Calculated properties

| formula | case | functional | remark | energy of the heaped or upright form less the flat-lying form [eV] |
|---|---|---|---|---|
| Cu_4 cluster on Mo(110) with a 1/2 ML (2×1) O overlayer in threefold hollows | unreacted with the surface | RPBE | the same calculation in r2SCAN+rVV10 missed its lab check; a larger cell may hold a lower, longer shape | 0.21 |
| a 4-atom Mo cluster on α-cristobalite SiO2(101) with 2.4 OSiMe3 and 2.4 OH per nm² | unreacted with the surface | HSE06+D3(BJ)//r²SCAN+rVV10 | the same calculation in r2SCAN+rVV10 missed its lab check; may include a change of the surface itself; an atom lies within the surface; rests on an intact structure that is metastable against reacting with the surface; the program warned about an electronic state; the flat form may be barely stable, or a saddle; the flat form isn't level | -0.69 |